Simulation summary

MgB (P6_3/mmc) by PBEsol → E_f 0.26 eV per atom